Calculated properties

We ran r²SCAN+SOC on Mg on the Pt site in orthorhombic platinum silicide (on 1 of 16 sublattice sites) (remark: doubtful: it includes the strain energy of another functional's geometry) and found that its substitution energy E_sub is 1.80 eV.

When Ce on the La site in scheelite lanthanum niobate (with 10% cerium) is calculated with DFT-PBEsol, the a-axis length is 5.365 angstrom, the unit-cell edge length c is 11.48 angstrom, the average of the 8 shortest interatomic distances from the doping site is 2.456 angstrom and the lattice volume change on a per-atom basis is -0.330 %.